Simulation summary

Cd4Be3SeTe6 (#8) | PET-MAD-S 1.6 (machine-learned potential) | polycrystalline shear modulus in the Voigt-Reuss-Hill approximation: 20.89 GPa | aggregate Young's modulus Y (VRH): 54.32 GPa
SnHfZn2O6 (#146) | GGA-PBEsol | polycrystalline shear modulus in the Voigt-Reuss-Hill approximation: 78.82 GPa | aggregate Young's modulus Y (VRH): 207.0 GPa | elastic stiffness c11: 313.8 GPa | elastic stiffness c12: 148.4 GPa | elastic stiffness c13: 125.3 GPa
zincblende zinc sulfide (#216) | revPBE+D3(BJ) | polycrystalline shear modulus in the Voigt-Reuss-Hill approximation: 31.67 GPa | aggregate Young's modulus Y (VRH): 83.74 GPa | elastic stiffness c11: 102.9 GPa | elastic stiffness c12: 66.32 GPa | elastic stiffness c44: 45.74 GPa [observed: shear modulus 31.2 GPa (β), Young's modulus 74.5 GPa (Cleartran grade), C11 101.1 GPa (cubic), C12 64.75 GPa (cubic, single crystal, 293 K), C44 46 GPa (cubic)]
GeSi4 (#166) | MACE-MPA-0 (machine-learned potential) | polycrystalline shear modulus in the Voigt-Reuss-Hill approximation: 46.85 GPa | aggregate Young's modulus Y (VRH): 118.1 GPa | elastic stiffness c11: 154.5 GPa | elastic stiffness c12: 51.64 GPa | elastic stiffness c13: 40.11 GPa | elastic stiffness c33: 165.4 GPa [observed: Si0.8Ge0.2 (alloy, Fd-3m): Young's modulus 141 GPa (polycrystal, n-type, ball milled, spark plasma sintered, nanoindentation)]
Pd2GeSi (#4) | PET-OMat-S (machine-learned potential) | polycrystalline shear modulus in the Voigt-Reuss-Hill approximation: 22.33 GPa | aggregate Young's modulus Y (VRH): 61.09 GPa | Poisson's ratio from the Hill-averaged bulk and shear moduli: 0.368 | v_L (polycrystal): 3.599 km/s | transverse acoustic velocity v_T in polycrystalline form: 1.646 km/s | elastic Debye temperature θ_D: 220.2 K
Sn2Si5C2Ge5 (#160) | PET-MAD-S 1.6 (machine-learned potential) | polycrystalline shear modulus in the Voigt-Reuss-Hill approximation: 47.72 GPa | aggregate Young's modulus Y (VRH): 120.3 GPa | elastic stiffness c11: 142.3 GPa | elastic stiffness c12: 52.36 GPa | elastic stiffness c13: 44.20 GPa | elastic stiffness c33: 189.8 GPa
Cu11Ag3Ir2 (#156) | PET-OMat-S (machine-learned potential) | polycrystalline shear modulus in the Voigt-Reuss-Hill approximation: 50.14 GPa | aggregate Young's modulus Y (VRH): 135.2 GPa | elastic stiffness c11: 240.2 GPa | elastic stiffness c12: 130.2 GPa | elastic stiffness c13: 94.62 GPa | elastic stiffness c33: 225.2 GPa
Nb3Ta2N5 (#166) | PET-MAD-S 1.6 (machine-learned potential) | polycrystalline shear modulus in the Voigt-Reuss-Hill approximation: 77.51 GPa | aggregate Young's modulus Y (VRH): 210.4 GPa | elastic stiffness c11: 344.9 GPa | elastic stiffness c12: 164.9 GPa | elastic stiffness c13: 221.6 GPa | elastic stiffness c33: 304.8 GPa